At the DFT (PBEsol) level, a TiCo(110) slab [Pm-3m, cubic] (thickness t = 12.5 Å) shows a mean nearest-neighbour (NN) spacing of 2.487 angstrom, a slab thickness d between the centres of the outermost atoms of 10.57 angstrom and a minimum nearest-neighbour distance of 2.358 angstrom.

According to PET-MAD-S 1.6+D3(BJ) (machine-learned potential), Pb substituting for Sn in Sr2HfSnO6 [I4/m, tetragonal] (site fraction 1/4) has a substitutional energy of 3.16 eV.

At the DFT (PBE) level, FePtGeSi [P21, monoclinic] (remark: doubtful; without LO-TO splitting) shows a highest phonon wavenumber at q = 0 (without LO–TO splitting) of 419 1/cm.

According to r²SCAN+rVV10, an isolated sheet of diantimony tritelluride [R-3m, rhombohedral] (2L) has an electron affinity of 4.26 eV.